Simulation summary

| formula | space group | method | remark | result |
|---|---|---|---|---|
| MgLiKTe2 | I-4m2, tetragonal | r²SCAN | - | harmonic mean of the directional hole effective masses 0.719 m_e |
| InGaSrS4 | P4/nbm, tetragonal | r2SCAN+D3(BJ)-ATM+SOC | - | harmonic mean of the directional hole effective masses 0.948 m_e |
| Al2STe2 | Imm2, orthorhombic | HISS | doubtful | harmonic mean of the directional hole effective masses 0.568 m_e |
| half-Heusler PdZrGe | - | PBEsol | - | harmonic mean of the directional hole effective masses 0.522 m_e; modulus of rigidity (Hill average) 59.06 GPa; E_VRH 156.0 GPa; second-order elastic constant C11 199.9 GPa; second-order elastic constant C12 117.1 GPa |